Calculated properties

1. α-cristobalite SiO2(101) with 4.9 single silanols per nm², band of the C-C stretch of CH bonded to two C and Hf (the lower in wavenumber of 2 such; 2 modes per cell) at the reacting site before the step O-Hf(C5H5)2Cl* + H2O → O-Hf(C5H5)2(OH)* + HCl (earlier: HfCp2Cl2 binds at O-H and loses Cl as HCl), 1.6 nm² cell: r2SCAN+rVV10 (remark: such values missed their lab check in r2SCAN+rVV10) harmonic wavenumber (intensity-weighted mean) 1154 cm-1, harmonic wavenumber with D in place of H 1094 cm-1